Simulation summary

r²SCAN run on hexagonal Al1 C1 Ti2 (space group P6_3/mmc), Cl bound to the Al vacancy, 6 Ti and 6 Al around the chlorine atom finished: Cl Bader charge = -0.92 e, Cl Bader volume = 22.6 Å3
r²SCAN run on cubic Be1 Cu1 (space group Pm-3m), [111] tensile deformation with full transverse and shear relaxation (remark: past the first instability in r2SCAN) finished: frequency of the softest non-translational phonon mode in a small supercell under 12.5% tensile strain (negative values denote imaginary modes) = -1.60 THz, frequency of the softest non-translational phonon mode in a small supercell under 20% tensile strain (negative values denote imaginary modes) = -4.71 THz
r2SCAN on r2SCAN+rVV10 geometries run on amorphous Si3N4 surface with F and NH densities of 4.3 and 4.3 nm⁻², respectively, C atom (bonded to 3 H and Ga; one of 3 alike) of intact adsorbed GaMe3, adsorption density 0.86 nm⁻² (remark: one small patch, and a learned potential made the glass; the surface is metastable, as it has a lower form) finished: net Bader charge of the carbon atom in the ground state = -0.38 e, q_Bader(C) with the core hole (hole charge included) = -1.20 e, change in adsorbate Bader electron population from the ground state to the core-hole state (overestimates electron transfer) = 0.08, initial-state ΔBE(C 1s) range across like atoms (max − min) = 0.29 eV
HSE run on hexagonal La2O3, oxygen vacancy defect complexed with oxygen-site fluorine, charge -1, spin 1, on the O site with 6 La at a mean 2.73 Å and the O site with 4 La at a mean 2.39 Å, about Cs symmetry, nucleus: La with 6 O at 2.38 to 2.85 Å, 3.68 Å from the atom with the most spin (remark: hardly checked against measurements for such a metal; the orbital term is left out, and may be large; the isotropic part lacks core polarization) finished: smallest-magnitude principal value of the HFC tensor A(¹³⁹La) = -1.19 MHz, lanthanum-139 principal hyperfine constant A2 (second largest in magnitude) = -10.3 MHz, eigenvalue of the ¹³⁹La hyperfine interaction tensor with the largest absolute value = -13.0 MHz
DFT-LDA run on layered hexagonal (held flat) GaN with Ca on 25% of the cation sites and Ge on 25% of the cation sites, stress-free, one quasi-random Ga24Ca12Ge12N48 cell (remark: not checked against measurements) finished: energy above the wurtzite phase = 311.1 meV per formula unit
r2SCAN+rVV10 run on substrate-free Hf0.5Zr0.5O2 film 6 cation layers thick, cut parallel to the (001) plane of the monoclinic P21/c crystal, 27 Å² surface cell with 1 × (3 O replaced with 2 N) on top and the same number on the bottom, alternating planes of Hf and Zr (remark: not checked against measurements) finished: magnitude of the vacuum-level step across the film = 0.04 eV
r2SCAN + Landauer transport run on substitutional Ag on Al sites at the Σ3 (111)[1-10] STGB in CsCl-structured NiAl, solute coverage 3.52 atoms/nm² (remark: this method missed its lab check on pure metals' clean boundaries; may not be converged) finished: additional specific resistance due to the solute = 0.136 fΩ m², specific resistance (resistance × area) = 0.835 fΩ m², mean electron reflectance = 47.4 %, G/A (Landauer) = 0.5679 ×10¹⁵ S/m²
r2SCAN+rVV10 run on MgCp2 adsorbed on fluorinated anatase TiO2(101), with 5.2 terminal F and 5.2 bridging F per nm², molecular adsorption, coverage 0.86 nm⁻² (remark: partly dissociated, with a bond stretched by over 18%; the gap nearly closes, so it's sensitive to the cell and method) finished: Bader net charge on the adsorbed molecule or its fragments = 1.00 e, adsorption-induced vacuum level shift = -1.35 eV, adsorbate magnetic moment, Hirshfeld spin analysis, magnitude = 1.00 μ_B
r²SCAN run on B1 MgO, oxygen-site fluorine complexed with magnesium-site boron, charge 0, Cs symmetry, local vibrational mode: the 2nd highest of 2, an asymmetric O-B-O stretch finished: kinetic energy distribution (KED) fraction for the B atom in the defect = 0.51, fraction of the mode's kinetic energy on an O atom 1.47 Å from the defect's B (larger fraction of 2 such atoms) = 0.16, fraction of the mode's kinetic energy on an O atom 1.47 Å from the defect's B (smaller fraction of 2 such atoms) = 0.15, fraction of the mode's kinetic energy on a Mg atom 2.30 Å from the defect's B atom = 0.02, angle between ⟨110⟩ and the displacement of the defect B atom = 2 degrees
GGA-PBEsol run on isolated Co(ads) on biaxially strained Ti(0001) (ε = −1.5%, compressive) (remark: the same calculation in r2SCAN+rVV10 missed its lab check on metal adatoms; the program warned about an electronic state; functionals disagree on its spin) finished: Eb of the adatom relative to the free atom (negative = bound) = -5.811 eV
LAK ΔSCF on r2SCAN geometries run on amorphous multicomponent oxide with In, Ga and Zn cations in a mole ratio of 1:2:1, Ga atom (with a share of the trapped electrons; neighbours O at 1.89, 1.97 and 2.02 Å; H at 2.05 Å; nearest metal Ga at 2.40 Å; 1.69 Å from the defect) at an O vacancy holding one H (charge -1; as H on metal; the missing O was bonded to 1 In and 2 Ga; nearest metals Ga at 1.7 Å, Ga at 2.1 Å, Ga at 2.5 Å, In at 3.2 Å and In at 3.4 Å) (remark: not checked against measurements; a learned potential made the glass; metals trap two of the electrons, and in HSE06 such forms are almost never as stable as charge +1; includes a lasting rearrangement of the glass; without the cell's charged background, about 0.2 eV higher per unit of positive charge) finished: Ga 2p core-level binding energy shift relative to the Ga average in the defect-free film = -0.53 eV
GGA-PBEsol run on hydroxylated α-cristobalite SiO2(101) (single silanols, 4.9 OH/nm²), band of the O-H stretch of hydrogen-bonded OH bonded to Si (one mode per cell) at the reacting site after the step Ta-O-H* + HfCl4 → Ta-O-HfCl3* + HCl (earlier: TaCl5 binds at O-H and loses Cl as HCl, then H2O replaces the grafted group's Cl with OH, releasing HCl (four times)), lateral cell size 1.6 nm² (remark: such values missed their lab check in r2SCAN+rVV10; the product may have lower forms) finished: ω_harm = 3256 1/cm